α-quartz SiO2(0001) with 9.7 geminal silanols per nm², etch step (*O)2SiF(OH) + H2O(g) → (*O)SiF(OH)2 + *OH (H2O breaking the Si-O back bond), 1.44 nm² cell by r²SCAN+rVV10 → length of the newly formed Si-O bond in the product 1.63 Å, length of the newly formed O-H bond in the product 0.97 Å